Simulation summary

We ran r2SCAN on Y2MgIr5B2 (space group P4/mbm, No. 127) and found that its real part of the dielectric constant at a wavelength of 633 nm is 6.6 and its ε″(633 nm) is 22.